Compound  Symmetry  System  Theory  Remark  γ_surf [J/m2]
NiAs-type VP  P63/mmc  (10-10) surface  DFT-PBEsol  -  1.93
(001) ordered W0.5Mo0.5C surface  #25  -  DFT (r2SCAN)  -  3.52
(01-12) Al3Pd4Ge surface  #146  -  DFT (r2SCAN)  -  1.50
(10-17) Mo2TaTi2 surface  #166  -  DFT (r2SCAN)  -  2.68
(13-41) Bi3PbMg5Li3 surface  #160  -  DFT (r2SCAN)  -  0.48
(110) Sn3InTe4 surface  #123  -  r2SCAN+rVV10  -  0.33
(331) L21 AlNi2Sc surface  -  spin-unpolarized  DFT-PBEsol  -  1.87
(110) Ga3MoN20O56 surface  #1  -  r2SCAN+rVV10  perhaps lowered by a distortion  0.19
(102) Au3RhZr2 surface  #123  -  DFT (r2SCAN)  perhaps lowered by a distortion  1.36
(110) Sn7CoZn8Ag16Te8S24 surface  #8  -  r2SCAN+rVV10  -  0.61
(10-2) TeS4O14 surface  #14  -  r2SCAN+rVV10  -  0.26
Nb3V  Fm-3m  (100) surface  DFT (r2SCAN)  -  2.42
(100) In2CuLiTe4 surface  #82  -  r2SCAN+rVV10  -  0.70
(01-2) Ta8InLa7O8N16 surface  #8  -  DFT (r2SCAN)  may be polar  1.36
(111) BiErO3 surface  #73  -  DFT (r2SCAN)  perhaps lowered by a distortion  0.60
(001) TaTeS surface  #11  -  r2SCAN+D4  -  0.15